DFT (PBEsol) predicts that Li6PO5Cl [F-43m] has a cell volume per atom of 11 Å³ per atom. vdW-DF2 predicts that Hf2TiTaO8 [C2/m] has a total magnetic moment per atom of 0.1 Bohr magnetons per atom. hybrid DFT (HSE06) predicts that Sr4AuZn3 [Pmm2] has a calculated band gap E_g of 0.0 eV. SevenNet-0 (machine-learned potential) predicts that CaCoPt2Ga4 [R-3m] has a lowest zone-centre optic mode frequency (negative when imaginary) of -51.67 cm-1.